DFT results

At the r2SCAN+rVV10 level, the band of the O-H stretch of hydrogen-bonded OH bonded to La and Si (the lower in wavenumber of 2 such; one mode per cell) at the reacting site before the step La-O-H* + Hf(NMe2)4 → La-O-Hf(NMe2)3* + HNMe2 (earlier: LaCp3 binds at O-H and loses Cp as CpH, then H2O replaces the grafted group's Cp with OH, releasing CpH (twice)) on hydroxylated (101) face of α-cristobalite SiO₂ with 4.9 OH nm⁻² present as single silanols (1.6 nm² cell) (remark: such values missed their lab check in r2SCAN+rVV10; other bonds also changed, which the equation doesn't show) shows a ν̃_harm of 2982 1/cm and an ω_harm (D in place of H) of 2178 1/cm.
At the PBEsol level, the band of the antisymmetric Ta-N stretch of NH bonded to three Ta (the lower in wavenumber of 2 such; 17 modes per cell) on θ-TaN(0001), with a full layer of NH in the places of the next N (0.9 nm² cell) (remark: such values missed their lab check in r2SCAN+rVV10; an idealized termination; less sure, as it couples to atoms that were held) shows an intensity-weighted average harmonic wavenumber of 450 1/cm.
At the rev-vdW-DF2 level, the band of the bend of GeH bonded to three Si (2 modes per cell) at the reacting site before the step O-H* + MoO2Cl2 → O-MoO2Cl* + HCl on Si₀.₅Ge₀.₅(100) with each dimer bearing OH at its Si end and H at its Ge end, on alternating sides from dimer to dimer along the row (1.2 nm² cell) (remark: one random arrangement of the alloy) shows an intensity-weighted average harmonic wavenumber of 534 1/cm.
At the r2SCAN+rVV10 level, the band of the antisymmetric Mo-F stretch of F bonded to Mo (mixed with the torsion of NH2 bonded to Si; one mode per cell) at the reacting site after the step N-MoF5* + NH3 → N-MoF4(NH2)* + HF (earlier: MoF6 binds at N-H and loses F as HF; one surface proton had also moved) on β-Si₃N₄(0001) surface terminated with 6.0 NH₂ and 6.0 NH per nm² (1.5 nm² cell) (remark: such values missed their lab check in r2SCAN+rVV10; the product may have lower forms; less sure, as it couples to atoms that were held) shows a ν̃_harm of 478 1/cm.
According to PBEsol at r2SCAN's lattice, the (Vac_N + C_N) complex in wurtzite aluminum nitride (charge +1, Cs symmetry, local vibrational mode: the only one, mainly a stretch of Al-C) (remark: may lie within the host's longitudinal optical band) has a ν_harm of 891 1/cm.
According to r2SCAN+rVV10, the band of the bend of OH bonded to two Zn (the higher in wavenumber of 2 such; one mode per cell) at the reacting site before the step O-H* + O-ZnEt* → (O)2Zn* + C2H6 (earlier: ZnEt2 binds at O-H and loses Et as C2H6) on amorphous InGaZnO₄ surface model (OH coverage = 6.9 nm⁻²) (1.2 nm² cell) (remark: such values missed their lab check in r2SCAN+rVV10; one small patch, and a learned potential made the glass) has a ν̃_harm of 777 1/cm and an ω_harm (D in place of H) of 580 1/cm.
According to rev-vdW-DF2, the band of the symmetric W-F stretch of F bonded to two W (mixed with the W-F stretch of F bonded to Mo and W; one mode per cell) at the reacting site after the step MoF6 → MoF5* + F* on bare tungsten (110) substrate (1.1 nm² cell) (remark: such values missed their lab check in r2SCAN+rVV10; the product may have lower forms) has a ν̃_harm of 432 1/cm.
At the rev-vdW-DF2 level, the band of the C-C stretch of CH3 bonded to C (mixed with the N-C stretch of CH3 bonded to N; the highest in wavenumber of 3 such; one mode per cell) at the reacting site after the step O-H* + Hf(NEtMe)4 → O-Hf(NEtMe)3* + HNEtMe on (OH + H)/Ge(100)-(2×1) with one pair on every dimer and all pairs oriented alike along the row (1.3 nm² cell) (remark: the product may have lower forms) shows a ν̃_harm of 1019 1/cm.
According to PBEsol at r2SCAN's lattice, the (Vac_P + N_P) complex in cubic gallium(III) phosphide (charge +3, Cs symmetry, local vibrational mode: the highest of 3, mainly a stretch of Ga-N) has a harmonic mode frequency ω (64-site supercell, Brillouin zone sampled at one point) of 553 1/cm.
At the r2SCAN+rVV10 level, the band of the C-O stretch of CO bonded to W (the higher in wavenumber of 2 such; one mode per cell) at the reacting site after the step W(CO)6 → W(CO)5* + CO* on bare ruthenium (0001) substrate (1.0 nm² cell) (remark: such values missed their lab check in r2SCAN+rVV10; the product may have lower forms) shows a ν̃_harm of 2106 1/cm.
At the PBEsol level, the band of the skeletal bend at C bonded to Al and O (mixed with the skeletal bend at Al bonded to 9 Al and C; motion of the slab's own bonds; one mode per cell) at the reacting site after the step Mo(CO)6 → Mo(CO)5* + CO* on bare aluminum (111) substrate (1.1 nm² cell) (remark: such values missed their lab check in r2SCAN+rVV10; the product may have lower forms) shows a ν̃_harm of 286 1/cm.
At the PBEsol level, the band of the rock of CH3 bonded to Si (the higher in wavenumber of 2 such; 3 modes per cell) at the reacting site after the step SiMe3(NMe2) → SiMe3* + NMe2* on bare copper (110) substrate (1.1 nm² cell) (remark: such values missed their lab check in r2SCAN+rVV10; the product may have lower forms) shows an intensity-weighted average harmonic wavenumber of 790 1/cm.
At the r2SCAN+rVV10 level, the band of the wag of CH2 bonded to two C (2 modes per cell) at the reacting site after the step Ru(EtCp)2 → C14H17Ru* + H* (Ru(EtCp)2 dissociates at a C-H bond of an ethyl's CH3) on bare Ir(111) (1.0 nm² cell) (remark: such values missed their lab check in r2SCAN+rVV10; the product may have lower forms) shows an intensity-weighted average harmonic wavenumber of 1310 1/cm.
According to rev-vdW-DF2, the band of the torsion of OH bonded to Hf (mixed with the Hf-O stretch of OH bonded to Hf; motion of the slab's own bonds; 2 modes per cell) at the reacting site before the step O-H* + MoF6 → O-MoF5* + HF on hydroxylated m-HfO₂(1̄11) with 2.3 terminal and 2.3 bridging OH groups per nm² (1.3 nm² cell) (remark: such values missed their lab check in r2SCAN+rVV10; other bonds also changed, which the equation doesn't show; less sure, as it couples to atoms that were held) has an intensity-weighted average harmonic wavenumber of 521 1/cm.
At the rev-vdW-DF2 level, the band of the skeletal bend at C bonded to three C and Hf (mixed with the skeletal bend at CH bonded to two C and Hf; the higher in wavenumber of 2 such; 2 modes per cell) at the reacting site after the step Si-H* + Hf(MeCp)2Me(OMe) → Si-Hf(MeCp)2(OMe)* + CH4 on Si(100)-(2×1):H with one H bonded to each Si of every dimer (1.2 nm² cell) (remark: the product may have lower forms) shows an intensity-weighted average harmonic wavenumber of 609 1/cm.
According to rev-vdW-DF2, the band of the twist of NH2 bonded to Mo and N (mixed with the rock of NH2 bonded to Mo and N; one mode per cell) at the reacting site after the step N2H4 → NHNH2* + H* (N2H4 dissociates at a bond to H) on bare Mo(110) (1.1 nm² cell) (remark: such values missed their lab check in r2SCAN+rVV10; the product may have lower forms) has a ν̃_harm of 1188 1/cm.
According to RPBE at r2SCAN's lattice, Mg on Si's site next to P on C's site in 4H-SiC (P63mc) (4H polytype, charge 0, Cs but nearly C3v symmetry, local vibrational mode: the 3rd highest of 4, mostly of atoms other than the defect's Mg, in a phonon gap) (remark: its lab check passed, but had no case like this) has a ν_harm of 705 1/cm.
According to PBEsol at r2SCAN's lattice, Si on Hf's site next to Ta on Hf's site in HfZrO4 (Pc) (polar orthorhombic phase, Hf and Zr in alternate (001) planes, charge +1, C1 symmetry, local vibrational mode: the 2nd highest of 3, mostly of atoms other than the defect's Si) (remark: its lab check passed, but had no case like this) has a ν_harm of 845 1/cm.
According to r2SCAN+rVV10, the band of the bend of NH bonded to N and two Rh (the lower in wavenumber of 2 such; one mode per cell) at the reacting site after the step N2H4 → NHNH2* + H* (N2H4 dissociates at a bond to H) on bare rhodium (111) substrate (1.0 nm² cell) (remark: such values missed their lab check in r2SCAN+rVV10; the product may have lower forms) has a ν̃_harm of 676 1/cm and an ω_harm (D in place of H) of 520 1/cm.
At the PBEsol at r2SCAN's lattice level, the (Hf_Zr + C_O) complex in monoclinic zirconium dioxide (P2₁/c) (charge +4, at a 3-fold site of O, C1 symmetry, local vibrational mode: the 2nd highest of 3, an asymmetric O-C-O stretch) (remark: its lab check passed, but had no case like this; the structure may be metastable in r2SCAN) shows a ν_harm of 1187 1/cm.
According to PBEsol at r2SCAN's lattice, the (Oᵢ + Y_La) complex in hexagonal lanthana (charge -2, at a 4-fold site of O, C1 symmetry, local vibrational mode: the only one, mostly of atoms other than the defect's O) (remark: its lab check passed, but had no case like this; the structure may be metastable in r2SCAN) has a ν_harm of 571 1/cm.
At the r2SCAN+rVV10 level, a loss peak (mostly the P-H stretch of PH bonded to Ga, In and P) in the infrared difference spectrum (after less before, reacting groups only, field normal to the surface, 20 cm-1 line width) of the step Zn(CH3)2(g) + H* → ZnCH3* + CH4(g) (at a surface P atom; with one H on each dimer) on H-capped In₀.₅Ga₀.₅P(001)-(2×2) (1.3 nm² cell) (remark: the product may have lower forms) shows a ν̃_harm of 2398 1/cm.
According to HSE06, the (Hᵢ + Cl_S) complex in molybdenite (molybdenum disulphide) (P6₃/mmc) (2H polytype, at the measured lattice, charge -1, Cs symmetry, local vibrational mode: the 3rd highest of 4) has a harmonic mode frequency ω (72-site supercell, Brillouin zone sampled at one point) of 829 1/cm.
At the PBEsol at r2SCAN's lattice level, B on Si's site next to a vacancy of O in HfSiO4 (I41/amd) (charge +1, Cs symmetry, local vibrational mode: the highest of 3) (remark: its lab check passed, but had no case like this) shows a ν_harm of 1227 1/cm.